Calculated properties

According to r2SCAN, ordered Cs0.25Li0.75N3 in P-4 has a total magnetic moment per atom of 0.00 μB/atom. According to PBE, Dy2O2ICl in Cmcm (remark: 4f levels left out) has a computed bandgap energy of 4.52 eV. According to r2SCAN, TaCoIr6 in Fm-3m has a modulus of rigidity (G) of 197 GPa and an elastic modulus of 493 GPa. At the r2SCAN level, AgHgGaSe3 in C2221 shows a crystallographic density D_x of 6.55 g/cm³, an energy relative to competing phases of 3 meV/atom and a cohesive energy of the solid of 2.73 eV per atom. At the r2SCAN+rVV10 level, RbCl3 in P4/mmm shows a crystallographic density D_x of 2.03 g/cm³ and a cohesive energy of the solid of 2.39 eV per atom. According to HSE06, BiBO3 in Cc has a computed direct gap E_g^dir of 4.88 eV. At the r2SCAN+D4 level, TiSbI3Br4 in P63mc shows an atomic volume of 41.2 Å3/atom. According to r2SCAN, ScNi4Sn in F-43m has a crystallographic density D_x of 8.28 g/cm³, an energy relative to competing phases of -19 meV/atom, a cohesive energy of the solid of 4.70 eV per atom and a N(E_F) of 0.72 per eV per atom. At the r2SCAN level, V3Ni3Pt4Be2 in I-4m2 shows an atomic volume of 12.7 Å3/atom. At the r2SCAN+rVV10 level, Li2BaGeS4 in I-42m shows an E_f of -1.47 eV per atom. At the r2SCAN+U level, In3Cr4F12 in R-3m shows an atomic volume of 14.9 Å3/atom. At the r2SCAN level, CsRbZrF6 in F-43m shows a crystallographic density D_x of 3.28 g/cm³, an energy relative to competing phases of 42 meV/atom and a cohesive energy of the solid of 5.02 eV per atom.